- HfO6PbSrTi (space group I-4, #82): DFT (PBEsol) (remark: doubtful) hole effective mass (harmonic mean over directions) 1.157 m_0